First-principles data

Calculations on a substrate-free ultrathin film of anatase-type TiO2 (parent space group I41/amd, (100) orientation, 9 cation layers) (nothing adsorbed on either face) with r2SCAN on r2SCAN+rVV10 geometries (remark: not checked against measurements; these methods wrongly put other TiO2 phases below rutile) yield an energy relative to bulk rutile (P42/mnm) of 157.9 meV per cation and an energy of the parent bulk crystal relative to bulk rutile (P42/mnm) of -42.5 meV per cation.